Calculated properties

BiHf4Sb3Ti8 (space group Cm, monoclinic) / DFT-PBEsol / computed band gap 0.00 eV
Ba2HgAsBi (space group Cmc21), (100) surface, 9.6 Å film / DFT-HSE06 / computed band gap 0.64 eV
Cu2MgY (space group Fm-3m, cubic), (110) facet, 4.6 Å thick layer / DFT-r2SCAN / computed band gap 0.00 eV
PtInF6 (space group C2/m) / r2SCAN+rVV10 / computed band gap 0.00 eV